First-principles data

Mg3ZnO4 [Pm-3m, #221], neutral missing O atom (VO) (next to 6 Mg), 32-atom cell, μi = μi(pure element) by PBE -> formation energy 6.59 eV
W3MoSe7Te [Cm, #8], neutral missing Se atom (VSe) (site 5 of 7), 24-atom cell, μi = μi(pure element) by r2SCAN+rVV10 (remark: doubtful: it includes the strain energy of another functional's geometry) -> formation energy 3.72 eV
Zn2SSe [P3m1, #156], neutral missing Se atom (VSe), in-plane strain: -3% biaxial, plane: (0001), cell size: 36 atoms, μi = μi(pure element) by r2SCAN (remark: doubtful: it includes the strain energy of another functional's geometry) -> formation energy 3.20 eV
normal spinel MgIn2O4, neutral missing Mg atom (VMg), 28-atom cell, μi = μi(pure element) by AM05 (remark: doubtful: it includes the strain energy of another functional's geometry) -> formation energy 8.94 eV